Task: estimate the HISS result for Cs2MgGeTe4 in I-42m, tetragonal.
Answer: computed band gap 2.04 eV

Task: estimate the HSE06 result for Sr2CdO3 in Imm2 (+2.4% biaxial strain in the (001) plane).
Answer: computed band gap 2.68 eV

Q: What does SCAN give for BaIrF6 in R-3m?
A: The computed band gap is 0.00 eV.

Q: What does HSE12s give for W3Nb in Pm-3n, cubic?
A: The computed band gap is 0.00 eV.

Q: What does HSE06 give for Ba2TlTaO6 in Fm-3m, cubic?
A: The computed band gap is 4.05 eV.

Task: estimate the r2SCAN+D3(BJ) result for ordered Mg0.4Zn0.6S in R3m, rhombohedral (+1.12% shear strain between [1-100] and [11-20]).
Answer: computed band gap 2.98 eV

Q: What does HSE06 give for ScPt2In in I-4m2?
A: The computed band gap is 0.00 eV.

Task: estimate the HISS result for PbSiGe2 in Pmm2.
Answer: computed band gap 0.00 eV

Measurements on SrHfO3 (cubic perovskite, Pm-3m) find a band gap of 6.1 eV.
Q: What does DD-r2SCANH give for SrHfO3 in C2/m, monoclinic?
A: The computed band gap is 6.57 eV.

Q: What does PBEsol give for Nb4MoSi in Cmmm, orthorhombic?
A: The computed band gap is 0.00 eV.

Task: estimate the GW (G₀W₀@r2SCAN) result for AlBiO3 in C2/m, monoclinic (+1% biaxial strain in the (001) plane).
Answer: computed band gap 4.14 eV

Q: What does r²SCAN give for CsSnH2Br in Cm?
A: The computed band gap is 2.13 eV.

Task: estimate the HSE06 result for CsAu3Se2 in P-3m1, trigonal (on the lattice of CsAu3Te2) (remark: doubtful: two programs disagree under PBEsol).
Answer: computed band gap 3.49 eV

Q: What does TM give for ZrTaSnS6 in P3m1, trigonal?
A: The computed band gap is 0.00 eV.

Q: What does r2SCAN-L give for Ba4Hf3PbO12 in P4/mmm, tetragonal?
A: The computed band gap is 1.25 eV.

Q: What does HSE06 give for EuMnSbF in Pmmn, orthorhombic (at 3 GPa)?
A: The computed band gap is 1.12 eV.